DFT results

Calculations on a (100)-oriented Sc2Ga4O9 surface (C2/m, monoclinic) with r2SCAN meta-GGA yield a VBM depth below vacuum of 6.92 eV. Calculations on CaYMgTaO6 (Pc, monoclinic) with r2SCAN meta-GGA yield a magnetization M of 0.00 Bohr magnetons per atom. Calculations on antifluorite Be2Si with r2SCAN meta-GGA yield a density of 2.08 g/cm3, an energy relative to competing phases of 251 meV atom⁻¹, a cohesion energy of 3.84 eV/atom and a density of states at the Fermi level of 0.12 per eV per atom. Calculations on Li2NiGa (F-43m) with DFT (PBEsol) yield a density of 4.84 g/cm3, an energy relative to competing phases of 8 meV atom⁻¹ and a density of states at the Fermi level of 0.44 per eV per atom. Calculations on the (021) surface of Ni2V2O7 (C2/m) with HSE06, as a correction to r2SCAN+rVV10 (remark: about 0.8 eV less on a face of like energy) yield an ionization energy I from DFT-HSE06 of 8.66 eV and an EA (HSE06, most stable surface) of 5.47 eV. With HSE06 hybrid DFT, we obtain for Cd23PtSe24 (C2/m, monoclinic) a magnetization M of 0.00 Bohr magnetons per atom. Calculations on Ba3Ge4Se (Pnma, orthorhombic) (temperature: 300, phases: crystal) with r2SCAN meta-GGA yield a V_cryst (AIMD, 300 K) of 32.78 Å³/atom. With r2SCAN meta-GGA, we obtain for Zr16N17 (P-3m1) an atomic volume of 12.5 Å³/atom.